DFT results

| formula | case | theory | remark | C_Q(⁶⁷Zn) [MHz] |
|---|---|---|---|---|
| low-density amorphous structure of InGaZnO4 at 5.53 grams per cubic centimetre | Zn atom (bonded to 4 O; to 5 O without the defect; 1.74 Å from the defect) at an O vacancy (charge 0; the missing O was bonded to 1 In, 1 Ga and 1 Zn; nearest metals Ga at 1.5 Å, Zn at 1.7 Å, In at 2.1 Å, Ga at 2.8 Å and Ga at 3.3 Å) | LAK on r2SCAN geometries | such values missed their lab check; a learned potential made the glass | 13.4 |
| amorphous InZnO_x (In/Zn = 1/3) | Zn atom (bonded to 4 O at 1.89 to 2.04 Å), defect-free, melt-quenched sample 2 | LAK on r2SCAN geometries | such values missed their lab check; a learned potential made the glass | -22.9 |